crystal; space group; method; result
Hf2ZrTiN; P4/mmm; DFT-r2SCAN; Ti-projected spin moment magnitude from a calculation with spin-orbit coupling 1.00 μ_B
orthorhombic Rb₂Ag₂VTe₄; #21; r2SCAN+rVV10; "V-projected spin moment magnitude from a calculation with spin-orbit coupling 1.42 μ_B; net spin moment with SOC 1.02 μB per formula unit"
rhombohedral KTl₂UBr₆; #146; r2SCAN+U; "U-projected spin moment magnitude from a calculation with spin-orbit coupling 2.68 μ_B; net spin moment with SOC 2.90 μB per formula unit"
monoclinic RaEuF₅; #15; DFT-r2SCAN; Eu-projected spin moment magnitude from a calculation with spin-orbit coupling 5.87 μ_B
CoTeI; Pmmn; r2SCAN+rVV10; Co-projected spin moment magnitude from a calculation with spin-orbit coupling 0.57 μ_B
tetragonal W₂Co; #140; DFT-r2SCAN; Co-projected spin moment magnitude from a calculation with spin-orbit coupling 0.40 μ_B
tetragonal Ba₆Bi₄O; #128; r2SCAN+rVV10; Bi-projected spin moment magnitude from a calculation with spin-orbit coupling 0.15 μ_B
tetragonal Ta₄MnCo; #97; DFT-r2SCAN; "Mn-projected spin moment magnitude from a calculation with spin-orbit coupling 2.17 μ_B; Co-projected spin moment magnitude from a calculation with spin-orbit coupling 0.57 μ_B; net spin moment with SOC 2.06 μB per formula unit"
cubic Laves phase SrIr₂; -; DFT-r2SCAN; "Ir-projected spin moment magnitude from a calculation with spin-orbit coupling 0.15 μ_B; net spin moment with SOC 0.28 μB per formula unit"
hexagonal La₆FeBi₂; #189; r2SCAN+rVV10; Fe-projected spin moment magnitude from a calculation with spin-orbit coupling 2.80 μ_B
Rb3La3UTe8; R-3m; r2SCAN+rVV10; "U-projected spin moment magnitude from a calculation with spin-orbit coupling 2.02 μ_B; net spin moment with SOC 1.91 μB per formula unit"
monoclinic Fr₅OsO₆; #12; DFT-r2SCAN; "Os-projected spin moment magnitude from a calculation with spin-orbit coupling 0.37 μ_B; net spin moment with SOC 0.93 μB per formula unit"